DFT results

Ti2N2O (Cmc21), -1.5% biaxial strain in the (010) plane by SevenNet-l3i5 (machine-learned potential) -> cell volume per atom 16.7 Å3/atom
LaLuO3 (P3m1) by SevenNet-l3i5 (machine-learned potential) -> cell volume per atom 14.7 Å3/atom
beta-LiAl (Fd-3m), at 2.5 GPa by rSCAN -> cell volume per atom 15.3 Å3/atom
WSnSe4 (P-6m2) by rev-vdW-DF2 -> cell volume per atom 23.1 Å3/atom
CsGaOSe (Pmm2), under an applied pressure of 1 GPa by PBE -> cell volume per atom 26.0 Å3/atom
PbCdSSe (P3m1) by PET-MAD-S 1.6 (machine-learned potential) -> cell volume per atom 32.1 Å3/atom
MoAl2 (Cmmm) by PET-OMAD-S (machine-learned potential) -> cell volume per atom 14.8 Å3/atom
YAgTe2 (P-421m), -1% uniaxial strain along [110] by PBEsol -> cell volume per atom 28.0 Å3/atom